| Crystal | Symmetry | Case | Theory | Remark | Result | lab value |
|---|---|---|---|---|---|---|
| orthorhombic Ru$_3$PtAl$_4$ | Pmmm, No. 47 | - | r2SCAN meta-GGA | - | N(E) within ~0.2 eV of E$_F$ 0.494 states/eV per atom | - |
| trigonal Cd$_4$Sn$_2$STe$_5$ | P3m1, No. 156 | - | r2SCAN meta-GGA | - | lowest Γ-point phonon frequency excluding acoustic modes (imaginary reported as negative) -37.75 cm⁻¹ | - |
| tetragonal RbMgCuTe$_2$ | I$\bar{4}$m2, No. 119 | - | HSE06 hybrid DFT | - | mean atomic volume 30.5 Å³ per atom | - |
| orthorhombic Ge$_2$H$_6$O$_2$S | Cmcm, No. 63 | uniaxial strain ∥ [010]: -0.75% | r2SCAN+D3(BJ) | doubtful | reciprocal of the direction-averaged inverse hole effective mass 1.442 m₀ | - |
| Pt8Sn | I4/mmm | - | r2SCAN meta-GGA | - | mean atomic volume 15.7 Å³ per atom | - |
| monoclinic ditellurium iodide | C2/m, No. 12 | - | rev-vdW-DF2 | - | heat of formation -0.18 eV per atom | - |
| tetragonal ScRhSnAl$_4$ | P4/mmm, No. 123 | - | PBEsol+DMFT | - | maximum dynamically screened moment of a d shell in the paramagnetic state 0.015 μ_B; largest equal-time local magnetic moment of any d shell 1.093 μ_B; quasiparticle mass enhancement factor m*/m$_b$ 1.009 | - |
| SmB₅C | P4mm, No. 99 | - | SCAN+rVV10 | - | mean atomic volume 9.5 Å³ per atom | - |
| trigonal In$_2$Al$_2$NAs$_3$ | P3m1, No. 156 | - | r2SCAN meta-GGA | - | optical reflectivity at a wavelength of 589 nm 29.05 %; index of refraction n for 589 nm light 3.303; absorption index k at 589 nm 0.328; index of refraction n for 193 nm light 1.536; absorption index k at 193 nm 2.544 | - |
| rhombohedral Cu$_4$Co$_3$IrTe$_8$ | R$\bar{3}$m, No. 166 | - | HSE06 hybrid DFT | doubtful | theoretical direct gap E$_g$,dir 0.854 eV | - |
| trigonal Ac$_2$SiI$_2$ | P$\bar{3}$m1, No. 164 | lattice fixed to that of Ac$_2$SiBr$_2$ | SCAN0 | - | theoretical direct gap E$_g$,dir 1.503 eV | - |
| enstatite (magnesium metasilicate) | - | [010]–[001] shear strain: +4.5% | rigid-ion Morse (force field) | - | E$_{strain}$ 3.664 meV atom⁻¹; σ$_{shear}$ 2.420 GPa | - |
| tetragonal ditantalum silicide | I4/mcm, No. 140 | uniaxial strain ∥ [110]: +0.8% | r2SCAN meta-GGA | - | N(E) within ~0.2 eV of E$_F$ 0.498 states/eV per atom; E$_{strain}$ 0.992 meV atom⁻¹; σ$_{uniaxial}$ (tensile > 0) 2.569 GPa | - |
| Ba2BiI | R-3m | - | r2SCAN+rVV10 | - | reciprocal of the direction-averaged inverse hole effective mass 0.575 m₀ | - |
| monoclinic LaZnSi$_2$ | P2$_1$/m, No. 11 | - | BEEF-vdW | - | N(E) within ~0.2 eV of E$_F$ 0.373 states/eV per atom | - |
| LiTlTiF₆ | P312 | under biaxial strain of -1.5% in the (0001) plane | HSE06 hybrid DFT | - | theoretical band gap E$_g$ 5.17 eV | - |
| tetragonal WMo$_6$ | I4/mmm, No. 139 | - | DFT-LDA | doubtful | N(E) within ~0.2 eV of E$_F$ 0.586 states/eV per atom | - |
| CoGaAl2 | Cmcm | -1% biaxial strain in the (010) plane | HSE06 hybrid DFT | - | mean atomic volume 13.7 Å³ per atom | - |
| monoclinic Ag$_2$CuPS$_4$ | C2, No. 5 | - | DD-RSH-CAM | - | theoretical band gap E$_g$ 2.74 eV | - |
| monoclinic B$_4$N$_2$PSb | Cm, No. 8 | under biaxial strain of -2% in the (100) plane | rev-vdW-DF2 | doubtful | E$_{strain}$ 10.80 meV atom⁻¹ | - |
| KInBiH | P3m1 | - | DFT-LDA | - | heat of formation -0.31 eV per atom | - |
| monoclinic In$_4$SiO$_8$ | C2/m, No. 12 | - | HSE06 hybrid DFT | - | theoretical band gap E$_g$ 2.79 eV | - |
| orthorhombic lutetium(III) sulfide | Pnma, No. 62 | uniaxial strain ∥ [001]: +2% | r2SCAN meta-GGA | - | unit cell dimension a 10.33 Å; unit-cell parameter b 3.758 Å; c 10.59 Å; density 7.211 g/cm3; ⟨d$_{NN}$⟩ 2.713 Å; shortest S–X distance (X in the first shell) 2.687 Å | unstrained Lu2S3 (corundum, R-3c): density 6.26 g/cm³ |
| tetragonal LaPtNiIn$_2$ | P4/nmm, No. 129 | - | DFT (PBEsol) | - | heat of formation -0.55 eV per atom | - |